DFT results

Task: estimate the r2SCAN meta-GGA result for AlHf₂SbN₂ in P6₃/mmc, No. 194.
Answer: ΔHf -0.92 eV per atom